Calculated properties

Calculations on zircon-type GdVO₄ with PBEsol, on the structure from r2SCAN, of the electrons alone, at long wavelengths yield a PBEsol refractive index of 2.113 and a birefringence Δn calculated with PBEsol of 0.216.
With PBEsol, on the structure from r2SCAN, of the electrons alone, at long wavelengths, we obtain for double perovskite LiLa₂RuO₆ a PBEsol refractive index of 2.747 and a birefringence Δn calculated with PBEsol of 0.225.